zirconium vanadium telluride (ZrVTe$_4$) (space group P2/m, no. 10), 2D sheet, 1 layer | HSE06+D3(BJ) | largest spin moment on one atom: 1.938 μB